Calculated properties

* NbMoCr₃C₂ (space group Cm, monoclinic), uniaxially strained by +1% along [001]: HSE06 hybrid DFT elastic strain energy 0.699 meV atom⁻¹, uniaxial stress (+ tensile, − compressive) 2.121 GPa
* Pt₅Cu₇ (space group Cm, monoclinic), (001) biaxial strain, ε_∥ = +3%, ε_⊥ = 0: MEAM (force field) elastic strain energy 25.34 meV atom⁻¹, mean in-plane stress (negative in compression) 9.375 GPa